Calculated properties

amorphous InGaZnO4 of low density (5.53 g/cm³), In atom (bonded to 5 O at 2.03 to 2.15 Å), defect-free, quenched sample 5 / HSE06 on r2SCAN geometries (remark: such values missed their lab check, which had only other elements; a learned potential made the glass) / quadrupole coupling C_Q of ¹¹⁵In: 346 MHz